H_i in a-In-Al-Zn-O (In:Al:Zn = 3:1:2), EF at the CBM, referenced to ½H2
functional: DD-PBE0
remark: a learned potential made the glass; the activation energy is too high, to judge by measurements on In-Ga-Zn oxides
standard deviation over samples of the lowest formation energy plus long-range migration barrier (charge +1): 0.07 eV

interstitial H in amorphous In2O3 (in cells of 150 atoms), EF at the CBM, referenced to ½H2
functional: HSE06 (relaxed in HSE06)
remark: a learned potential made the glass; the activation energy is too high, to judge by measurements on In-Ga-Zn oxides
standard deviation over samples of the lowest formation energy plus long-range migration barrier (charge +1): 0.07 eV

a-In-Si-O (In:Si = 14:1) containing an H_i defect, EF at the CBM, referenced to ½H2
functional: HISS
remark: a learned potential made the glass; the activation energy is too high, to judge by measurements on In-Ga-Zn oxides
standard deviation over samples of the lowest formation energy plus long-range migration barrier (charge +1): 0.09 eV

H_i in a-In-Ga-Zn-O (In:Ga:Zn = 5:1:3), EF at the CBM, referenced to ½H2
functional: HSE06 (relaxed in HSE06)
remark: a learned potential made the glass; the activation energy is too high, to judge by measurements
standard deviation over samples of the lowest formation energy plus long-range migration barrier (charge +1): 0.08 eV